When hafnium adatom on a single layer of InSe in vacuum, with no substrate is calculated with dielectric-dependent range-separated hybrid r2SCAN, the favored charge state with the Fermi energy at the gap centre is 0.00 e, the stable charge state, max. is 2 e and the lowest thermodynamically stable charge state is 0.00 e. When Pt-for-Te substitution in a freestanding 2H-phase MoTe2 monolayer is calculated with r2SCAN+rVV10, the favored charge state with the Fermi energy at the gap centre is 0.00 e. We ran dielectric-dependent range-separated hybrid r2SCAN on CO at an selenium site in freestanding monolayer 2H-MoSe2 and found that its favored charge state with the Fermi energy at the gap centre is 0.00 e, its stable charge state, max. is 1 e and its lowest thermodynamically stable charge state is -1 e. When Ta-for-W substitution in a freestanding 2H-phase WSe2 monolayer is calculated with rev-vdW-DF2, the favored charge state with the Fermi energy at the gap centre is -1 e.